Calculated properties

substitutional W on one Al site 4.0 Å below the Al-terminated Al3Ta(110) surface by rev-vdW-DF2 → height of W above the clean surface's top atoms -3.90 Å, displacement of W from the lattice site 0.07 Å, distance from W to the nearest Ta 2.71 Å, distance from W to the nearest Al 2.82 Å, Bader charge of W -1.33 e, largest displacement of a host atom 0.07 Å
Si-terminated C54-TiSi2(111) with one Ti atom 1.8 Å below the surface replaced by W, axes a < b < c by rev-vdW-DF2 (remark: the clean surface is partly reconstructed) → height of W above the clean surface's top atoms -1.93 Å, displacement of W from the lattice site 0.18 Å, distance from W to the nearest Si 2.55 Å, Bader charge of W 0.14 e, largest displacement of a host atom 0.22 Å
Al/Co-terminated CoAl(110) with one Co atom 2.1 Å below the surface replaced by W by rev-vdW-DF2 → height of W above the clean surface's top atoms -1.68 Å, displacement of W from the lattice site 0.46 Å, distance from W to the nearest Co 2.36 Å, distance from W to the nearest Al 2.62 Å, Bader charge of W -1.01 e, largest displacement of a host atom 0.50 Å
one tungsten atom substituting for nickel in the uppermost plane of the nickel-terminated (100) face of delta-Ni2Si, axes b < a < c by rev-vdW-DF2 (remark: run without spin, though it may be magnetic) → height of W above the clean surface's top atoms 0.19 Å, displacement of W from the lattice site 0.19 Å, distance from W to the nearest Si 2.44 Å, distance from W to the nearest Ni 2.54 Å, Bader charge of W 0.27 e, largest displacement of a host atom 0.13 Å
W in place of one Ti atom 1.3 Å below the Al-terminated Al3Ti(110) surface by rev-vdW-DF2 → height of W above the clean surface's top atoms -1.35 Å, displacement of W from the lattice site 0.10 Å, distance from W to the nearest Al 2.64 Å, Bader charge of W -2.37 e, largest displacement of a host atom 0.08 Å
substitutional W on one Si site 0.4 Å below the Si-terminated TaSi2(10-12) surface by rev-vdW-DF2 → height of W above the clean surface's top atoms -0.18 Å, displacement of W from the lattice site 0.24 Å, distance from W to the nearest Si 2.56 Å, distance from W to the nearest Ta 2.66 Å, Bader charge of W -0.19 e, largest displacement of a host atom 0.48 Å
Co/Si-terminated CoSi2(110) with one Si atom 3.8 Å below the surface replaced by W by rev-vdW-DF2 → height of W above the clean surface's top atoms -3.74 Å, displacement of W from the lattice site 0.06 Å, distance from W to the nearest Co 2.33 Å, distance from W to the nearest Si 2.69 Å, Bader charge of W 0.74 e, largest displacement of a host atom 0.10 Å
substitutional W on one Si site 1.9 Å below the Si-terminated PtSi(011) surface, axes b < a < c by rev-vdW-DF2 → height of W above the clean surface's top atoms -1.96 Å, displacement of W from the lattice site 0.69 Å, distance from W to the nearest Si 2.42 Å, distance from W to the nearest Pt 2.59 Å, Bader charge of W 0.76 e, largest displacement of a host atom 1.13 Å
one W atom filling a monovacancy 2.2 Å beneath the Rh(111) surface by rev-vdW-DF2 → height of W above the clean surface's top atoms -2.09 Å, displacement of W from the lattice site 0.07 Å, distance from W to the nearest Rh 2.61 Å, Bader charge of W 1.15 e, largest displacement of a host atom 0.04 Å
W in place of one Al atom 2.4 Å below the Al(111) surface by rev-vdW-DF2 → height of W above the clean surface's top atoms -2.42 Å, displacement of W from the lattice site 0.04 Å, distance from W to the nearest Al 2.79 Å, Bader charge of W -2.16 e, largest displacement of a host atom 0.13 Å
W_Al in γ-TiAl(110) (Al termination, depth 2.7 Å), indices of the four-atom cell by rev-vdW-DF2 → height of W above the clean surface's top atoms -2.75 Å, displacement of W from the lattice site 0.01 Å, distance from W to the nearest Ti 2.76 Å, distance from W to the nearest Al 2.80 Å, Bader charge of W -1.96 e, largest displacement of a host atom 0.09 Å
W in place of one Si atom 1.4 Å below the Si-terminated MnP-type RhSi(011) surface, axes b < a < c by rev-vdW-DF2 (remark: a whole plane shifted sideways, so it may depend on the slab's size) → height of W above the clean surface's top atoms -1.44 Å, displacement of W from the lattice site 0.40 Å, distance from W to the nearest Rh 2.45 Å, distance from W to the nearest Si 2.68 Å, Bader charge of W 0.99 e, largest displacement of a host atom 0.50 Å
substitutional W at the Al site 4.9 Å below the Al/Sc-terminated Al3Sc(111) surface by rev-vdW-DF2 → height of W above the clean surface's top atoms -4.92 Å, displacement of W from the lattice site 0.01 Å, distance from W to the nearest Al 2.80 Å, distance from W to the nearest Sc 2.87 Å, Bader charge of W -1.75 e, largest displacement of a host atom 0.12 Å
W in place of one Mo atom 0.6 Å below the Si-terminated Mo3Si(110) surface by rev-vdW-DF2 → height of W above the clean surface's top atoms -0.58 Å, displacement of W from the lattice site 0.02 Å, distance from W to the nearest Mo 2.50 Å, distance from W to the nearest Si 2.61 Å, Bader charge of W 0.28 e, largest displacement of a host atom 0.02 Å
W in place of one Ni atom 1.6 Å below the Ni/Si-terminated NiSi(010) surface, axes b < a < c by rev-vdW-DF2 → height of W above the clean surface's top atoms -1.23 Å, displacement of W from the lattice site 0.49 Å, distance from W to the nearest Si 2.45 Å, distance from W to the nearest Ni 2.58 Å, Bader charge of W 0.18 e, largest displacement of a host atom 0.71 Å
W replacing one Si atom in the outermost atomic layer of the Si-terminated (112) surface of tetragonal MoSi2 by rev-vdW-DF2 → height of W above the clean surface's top atoms -0.20 Å, displacement of W from the lattice site 0.23 Å, distance from W to the nearest Si 2.41 Å, distance from W to the nearest Mo 2.53 Å, Bader charge of W 0.10 e, largest displacement of a host atom 0.29 Å
W_Ru defect 1.3 Å beneath the Al-terminated (100) surface of RuAl by rev-vdW-DF2 → height of W above the clean surface's top atoms -1.54 Å, displacement of W from the lattice site 0.29 Å, distance from W to the nearest Ru 2.46 Å, distance from W to the nearest Al 2.65 Å, Bader charge of W -0.86 e, largest displacement of a host atom 0.29 Å
substitutional W at the Co site 0.1 Å below the Co/Si-terminated CoSi(100) surface by rev-vdW-DF2 → height of W above the clean surface's top atoms 0.32 Å, displacement of W from the lattice site 0.38 Å, distance from W to the nearest Si 2.43 Å, distance from W to the nearest Co 2.84 Å, Bader charge of W -0.02 e, largest displacement of a host atom 0.13 Å
W in place of one Al atom 2.1 Å below the Al/Ni-terminated NiAl(110) surface by rev-vdW-DF2 → height of W above the clean surface's top atoms -2.05 Å, displacement of W from the lattice site 0.08 Å, distance from W to the nearest Ni 2.41 Å, distance from W to the nearest Al 2.91 Å, Bader charge of W 0.37 e, largest displacement of a host atom 0.07 Å
substitutional W on one Si site 1.5 Å below the Si-terminated IrSi(011) surface, axes b < a < c by rev-vdW-DF2 (remark: a whole plane shifted sideways, so it may depend on the slab's size) → height of W above the clean surface's top atoms -1.58 Å, displacement of W from the lattice site 0.43 Å, distance from W to the nearest Ir 2.46 Å, distance from W to the nearest Si 2.73 Å, Bader charge of W 1.15 e, largest displacement of a host atom 0.49 Å
W_Ru in the outermost atomic layer of Ru(0001) by rev-vdW-DF2 → height of W above the clean surface's top atoms 0.02 Å, displacement of W from the lattice site 0.02 Å, distance from W to the nearest Ru 2.59 Å, Bader charge of W 0.67 e, largest displacement of a host atom 0.03 Å
W in place of one Cu atom in the top plane of the Cu(110) surface by rev-vdW-DF2 (remark: magnetic, but relaxed without spin) → height of W above the clean surface's top atoms 0.04 Å, displacement of W from the lattice site 0.04 Å, distance from W to the nearest Cu 2.50 Å, Bader charge of W 0.38 e, largest displacement of a host atom 0.05 Å
one W atom filling a monovacancy 3.9 Å beneath the Pd(100) surface by rev-vdW-DF2 → height of W above the clean surface's top atoms -3.87 Å, displacement of W from the lattice site 0.01 Å, distance from W to the nearest Pd 2.71 Å, Bader charge of W 1.17 e, largest displacement of a host atom 0.05 Å
substitutional tungsten impurity on a host site 2.2 Å below the stepped (211) face of iridium by rev-vdW-DF2 → height of W above the clean surface's top atoms -2.17 Å, displacement of W from the lattice site 0.08 Å, distance from W to the nearest Ir 2.58 Å, Bader charge of W 1.25 e, largest displacement of a host atom 0.04 Å